Calculated properties

At the scalar-relativistic PBE0 level, a neutral Mg atom interacting with a neutral Lu atom in vacuum (lowest electronic state found, relative to the separate atoms) (remark: not checked against measurements) shows a potential energy of interaction with the atoms 0.6 Å apart of 672.2 eV, a potential energy of interaction with the atoms 0.7 Å apart of 388.8 eV, a potential energy of interaction with the atoms 0.8 Å apart of 240.0 eV, a potential energy of interaction with the atoms 0.9 Å apart of 156.6 eV, a potential energy of interaction with the atoms 1 Å apart of 105.2 eV and a potential energy of interaction with the atoms 1.1 Å apart of 71.56 eV.
At the PBEsol ΔSCF on r²SCAN+rVV10 geometries level, a surface Si atom (bonded to N and 2 Si, and to O of the adsorbate; 1.5 Å below the adsorbate-free surface's top heavy atom) beside reacted H2O2 (split into H2O (with no bond to the surface) and O (on Si)) on Si(100)-2×1 surface saturated with H–Si–Si–NH2 dimers, all oriented the same way within a row (coverage 0.85 per nm²) (remark: other products may be lower) shows a Si 2p3/2 BE (vs. E_vac of the adsorbate-free surface, one-point calibration to experiment) of 104.70 eV and a Si 2p3/2 binding energy shift relative to the substrate peak of 1.31 eV.
According to scalar-relativistic MP2, a neutral Ga atom interacting with a neutral Cs atom in vacuum (lowest electronic state found, relative to the separate atoms) (remark: not checked against measurements) has a potential energy of interaction with the atoms 1 Å apart of 192.6 eV, a potential energy of interaction with the atoms 1.1 Å apart of 126.7 eV, a potential energy of interaction with the atoms 1.2 Å apart of 85.86 eV, a potential energy of interaction with the atoms 1.3 Å apart of 59.25 eV, a potential energy of interaction with the atoms 1.4 Å apart of 41.30 eV and a potential energy of interaction with the atoms 1.5 Å apart of 28.97 eV.
At the HSE06 on r²SCAN+rVV10 geometries level, bilayer InSe (parallel, AbbA BccB stacking) (sites lettered from the bottom, anions in capitals, in an applied vertical field D/ε0, positive upward, atoms held fixed, steps are vacuum above minus below, without the applied field's own drop) (remark: not checked against measurements) shows a potential step at an applied field of -2 V/nm of -2854.1 mV, a potential step at an applied field of 0 V/nm of 0.3 mV and a potential step at an applied field of 2 V/nm of 2854.6 mV.
At the rev-vdW-DF2 level, CF3 adsorbed on Rh(111) precovered with 4.0 CO per nm² (1.01 nm² cell) shows a net adsorbate charge (Bader partitioning of the electron density) of -0.29 e, a ΔWF on adsorption of 0.18 eV and a largest harmonic frequency of the adsorbed species of 978 cm⁻¹.
According to PBEsol ΔSCF on HSE06 geometries, a Zr atom (bonded to 5 O at 1.98 to 2.16 Å; 0.9 Å into the amorphous ZrO2 from the interface) in a stack of a-ZrO2/a-SiO2 stack (remark: atoms' shifts narrowly missed their lab check; one small model of the interface) has a zirconium 3d binding energy minus its average over the interior of the amorphous ZrO2 layer of 0.21 eV, an initial-state Zr 3d CLS (vs. a-ZrO2 interior average) of 0.00 eV and a Zr 3d final-state shift vs. the mean BE inside the a-ZrO2 layer of 0.21 eV.
According to scalar-relativistic r²SCAN, a neutral Co atom interacting with a neutral Ru atom in vacuum (lowest electronic state found, positive if the Ru end is positive) has a permanent dipole moment (PDM) at R = 1.3 Å of 1.22 D, a permanent dipole moment (PDM) at R = 1.4 Å of 1.16 D, a permanent dipole moment (PDM) at R = 1.5 Å of 1.22 D, a permanent dipole moment (PDM) at R = 1.6 Å of 1.06 D, a permanent dipole moment (PDM) at R = 1.8 Å of 0.45 D and a permanent dipole moment (PDM) at R = 2 Å of 0.36 D.
At the r²SCAN + a Boltzmann size-effect model level, RhBe (space group Pm-3m) (averaged over orientations, single crystal with fully diffuse surfaces) (remark: not checked against measurements; its bulk resistivity comes from a calculation that missed its lab check) shows a 295 K resistivity of a square nanowire, 5 nm × 5 nm cross-section of 16.9 μΩ·cm, a 295 K resistivity of a square nanowire, 10 nm × 10 nm cross-section of 11.3 μΩ·cm, a 295 K resistivity of a square nanowire, 20 nm × 20 nm cross-section of 8.55 μΩ·cm and a 295 K resistivity of a square nanowire, 50 nm × 50 nm cross-section of 6.93 μΩ·cm.
At the transition-state theory on HSE06-D3(BJ)//r²SCAN+rVV10 level, the reaction [C8H17O3P]H* + MoCl5 → [C8H17O3P]MoCl4* + HCl at a full inhibitor layer of octylphosphonic acid (bound by OctPO3H2 + NH2* → PC8H18O3* + NH3; 4.3 per nm²) on amorphous Si3N4 with 4.3 NH2 and 4.3 NH per nm² (1.16 nm² cell, gas at 10 Pa) (remark: not checked against measurements; a chelated product may be lower; from a constrained structure, not a true saddle; its edge-sharing tetrahedra may be unusually reactive; one patch of a glass that a learned potential made; the products lie above the transition state; the slab has a lower form; with estimated vibrations) shows a log10 of the site-normalized net reaction rate in s⁻¹ at 250 °C, with competing channels neglected of -17.6, a log10 of the site-normalized net reaction rate in s⁻¹ at 400 °C, with competing channels neglected of -14.2 and a log10 of the site-normalized net reaction rate in s⁻¹ at 550 °C, with competing channels neglected of -11.9.
At the r²SCAN-D4//ωB97X-D3(BJ) level, the gas-phase dissociative ionization e⁻ + Mo(NtBu)H → Mo(NtBu)⁺ + H + 2 e⁻ (remark: not checked against measurements) shows a thermodynamic threshold energy at 0 K of 8.89 eV.
At the DFT (r2SCAN) level, a Zn atom (bonded to 4 O at 1.92 to 1.99 Å) in amorphous In-Zn oxide (In:Zn = 1:3) (defect-free, quenched sample 1) (remark: such values missed their lab check; a learned potential made the glass) shows a ⁶⁷Zn NQCC (C_Q) of 19.4 MHz and an asymmetry parameter of the nuclear quadrupole interaction of 0.21.
According to DFT (PBEsol), the Σ33 (441)[1-10] symmetric tilt grain boundary in bcc Ta (remark: the same calculation in r2SCAN missed its lab check; may depend on the cell's size) has a γ_GB of 1.331 J/m^2.
At the rev-vdW-DF2//r²SCAN+rVV10 level, the reaction [C5H7O2]* + MoCl5 → Cl* + [C5H7O2]MoCl4* at a full inhibitor layer of acetylacetone (enol) (bound by Hacac + OH* → C5H7O2* + H2O; 2.8 per nm²), less one molecule per cell, on OH-covered Cu2O(100) (5.6 bridging OH per nm²), a model for native Cu oxide (1.43 nm² cell) (remark: not checked against measurements; its electronic state is in doubt) shows an energy of the transition state with respect to the separated reactants of -0.49 eV and an activation energy from the adsorbed state of 1.33 eV.
According to DFT (r2SCAN), a Ga atom (with a share of the trapped electrons; neighbours O at 1.86, 1.89 and 1.96 Å; nearest metal In at 2.74 Å; 2.82 Å from the defect) at interstitial H (charge -1; as a hydroxyl; nearest metals Ga at 2.5 Å, Ga at 2.7 Å, In at 2.7 Å, Zn at 2.7 Å and Ga at 2.8 Å) in InGaZnO4 with an amorphous structure (remark: not checked against measurements; a learned potential made the glass; it may ionize in a larger cell; metals trap two of the electrons, and in HSE06 such forms are almost never as stable as charge +1; includes a lasting rearrangement of the glass; without the cell's charged background, about 0.2 eV higher per unit of positive charge; with the core hole its sign may differ) has an initial-state Ga 1s binding energy relative to the average for gallium in the defect-free film of -0.03 eV and an initial-state contribution to the Ga 1s binding energy shift, referenced to the same atom with no defect present of -0.07 eV.
According to ωB97M-V/C-PCM//B3LYP-D4, the aqueous cleavage of the Sn-O bond of Sn(CH3)(OH)2-OSn(OH)2CH3 (a cluster model of a tin-oxo resist) by HBr (3 further explicit waters, etchant at 1 mol/L, its parts already together, a path on which the metal first binds the new group) (remark: this method missed its lab check; the change with temperature is unreliable; rough, as its top isn't a saddle; the metal has fewer neighbors than in many solids, so may react far more easily than its film; the metal may hold too few waters; ωB97M-V's barriers on metals are below measured ones; forms with a further bridge, which can be much lower, were left out) has a log10 k (Eyring, per bond, k in s⁻¹, 80 °C, 1 M preassociated etchant) of 4.8.
According to PBEsol on HSE06 geometries, nitrogen incorporated on the carbon sublattice adjacent to arsenic incorporated on the silicon sublattice in 4H-silicon carbide (4H polytype, charge +1, spin 1/2, on the hexagonal site of C and the quasi-cubic site of Si, about Cs symmetry) has a net spin magnetization summed over all As sites of 0.33 electrons, a net spin magnetization summed over all C sites of 0.26 electrons, a net spin magnetization summed over all N sites of 0.22 electrons and a net spin magnetization summed over all Si sites of 0.18 electrons.